Calculated properties

Compound & Space group & System & Method & Remark & ⁹¹Zr Fermi contact term A_iso [MHz] \\
\hline
monoclinic zirconia & P21/c, monoclinic & Nb–Si complex (Nb(Zr)–Si(Zr)), charge 0, spin 1/2, about C1 symmetry, nucleus: Zr with 7 O at 2.03 to 2.31 Å, 3.94 Å from the atom with the most spin & r2SCAN on HSE06 geometries & hardly checked against measurements for such a metal; the isotropic part is numerically unsure by about 3 MHz; the isotropic part lacks core polarization; in a test radical the isotropic part was over 25% off the all-electron value & -5.44 \\
HfZrO4 & Pc & Al on Hf's site next to La on Hf's site, polar orthorhombic phase, Hf and Zr in alternate (001) planes, charge -1, spin 1/2, about C1 symmetry, nucleus: Zr with 7 O at 2.02 to 2.28 Å, 2.28 Å from the atom with the most spin & r2SCAN on HSE06 geometries & this charge is never the stable one; the isotropic part is numerically unsure by about 3 MHz; the isotropic part lacks core polarization; in a test radical the isotropic part was over 25% off the all-electron value & 5.60 \\
low quartz (silica) & - & Hf–Zr complex (Hf(Si)–Zr(Si)), charge -1, spin 1/2, about C1 symmetry, nucleus: Zr with 4 O at 1.97 to 2.00 Å, part of the defect and with the most spin & PBEsol on HSE06 geometries & hardly checked against measurements for such a metal; a lower, rearranged state exists; much of the isotropic part may be the PAW potential's error; the isotropic part is numerically unsure by about 3 MHz; the orbital term is left out, and may be large; the isotropic part lacks core polarization & -232 \\